First-principles data

Within r2SCAN+rVV10, thiogallate-type Al$_2$CdSe$_4$ is found to have a single-axis rms displacement u$_{rms}$ (Cd, 298 K) of 0.124 Å, a single-axis rms displacement u$_{rms}$ (Al, 298 K) of 0.104 Å and a single-axis rms displacement u$_{rms}$ (Se, 298 K) of 0.106 Å.